Computed values

At the r2SCAN+rVV10 level, cubic TaN(100) covered by cubic YNi2(100) shows a separation work of 2.58 J m⁻², a closest atomic contact across the interface of 1.99 angstrom and a junction contact potential of 0.809 eV.
At the r2SCAN+rVV10 level, cubic BP(110) covered by cubic ScAuSn(110) shows a separation work of 1.91 J m⁻², a closest atomic contact across the interface of 2.42 angstrom and a potential step due to the interface dipole of -1.09 eV.
At the r2SCAN+rVV10 level, cubic Si(110) covered by cubic AgI(110), coincidence cell 3 shows a separation work of 1.01 J m⁻², a closest atomic contact across the interface of 2.45 angstrom and a potential step due to the interface dipole of -0.0358 eV.
At the r2SCAN+rVV10 level, Fm-3m SrCl2(110) on R-3m RbErS2(10-14) shows a separation work of 0.425 J m⁻², a closest atomic contact across the interface of 2.89 angstrom and a potential step due to the interface dipole of -0.0102 eV.